Computed values

At the optB88-vdW level, NiAl (space group P213) (remark: doubtful: it includes the strain energy of another functional's geometry) shows an E_f of -0.64 eV per atom. In the lab, NiAl (CsCl type, Pm-3m) shows a formation enthalpy of -28.3 kcal/mol (298 K).
According to OFR2, TaFeN4 (space group P21212) (remark: doubtful: it includes the strain energy of another functional's geometry) has an E_f of -0.25 eV per atom.
At the BEEF-vdW level, MgHgPbSnTe4 (space group P2/m) (remark: doubtful: it includes the strain energy of another functional's geometry) shows an E_f of -0.31 eV per atom.
According to r²SCAN, TiCr2Ag9 (space group P4/mmm) has an E_f of 0.18 eV per atom.